First-principles data

orthorhombic Ga5NP4 in Imm2 / hybrid DFT (HSE06) / calculated smallest direct gap: 1.174 eV
monoclinic SrPbSCl2 in P2/m / hybrid DFT (HSE06) / calculated smallest direct gap: 2.996 eV / hole mass (harmonic mean over directions): 1.617 m_e
orthorhombic In3Al4As6Sb in Imm2 / hybrid DFT (HSE06) / calculated smallest direct gap: 1.109 eV
rhombohedral KBrI6 in R-3m / DFT (r2SCAN) / calculated smallest direct gap: 1.412 eV
Ga2Al3BN6 in R3 / DFT (PBEsol) / calculated smallest direct gap: 3.283 eV
rhombohedral PbSrAsBr in R3m / rev-vdW-DF2 / calculated smallest direct gap: 1.312 eV
rhombohedral MgPb2ZnTe4 in R3m / hybrid DFT (HSE06) / calculated smallest direct gap: 1.090 eV
tetragonal CdHfO3 in I4/mcm / DD-r2SCANH / calculated smallest direct gap: 3.082 eV
monoclinic SnSe2 in P2_1/c / HSE06+D3 / calculated smallest direct gap: 2.280 eV; vs expt.: SnSe2 (phase not stated): smallest direct gap = 1.97 eV (single crystal, 77 K, allowed direct transitions, n-type, optical absorption)
trigonal Ti2Sn2S7Se in P3m1 / HISS / calculated smallest direct gap: 1.147 eV
rhombohedral TlCu2InCl6 in R-3, -2.25% uniaxial strain along [11-20] / DFT (PBEsol) / calculated smallest direct gap: 1.183 eV
rhombohedral PbZrO3 in R-3c, on the lattice of CaZrO3 / N12 / calculated smallest direct gap: 2.926 eV